First-principles data

Gd2Si2O7 (Pnma), (100) surface, ending in 2 O over Si, from the bulk band edges
functional: HSE06
ionisation energy: 8.99 eV

Zr2Nb2C3 (C2/m), (001) surface, ending in Nb over C
functional: r2SCAN
directionally averaged tensile surface stress: 1.6 N/m

lanthanum cobalt oxide(001) slab (Pnma), 2 O termination above O
functional: r2SCAN
outward relaxation of surface O atoms relative to the slab center: -0.26 Å

Ag<sub>2</sub>AlBS<sub>4</sub> (I-4), magnesium replacing aluminum, at the defect's most favorable μ limit
functional: r²SCAN with HSE06 band edges
formation energy (charge 0, Fermi level at VBM): 1.17 eV
formation energy (charge -1, Fermi level at VBM): 1.40 eV